Computed values

PBE+D3(BJ) predicts that InGaS2 in R3m (remark: without LO-TO splitting) has a maximum zone-center phonon frequency (no LO-TO splitting) of 323 cm⁻¹.

PBE predicts that monoclinic ordered In0.5Al1.5O3 in #8 has an orientationally averaged effective hole mass (harmonic average) of 5.375 m0.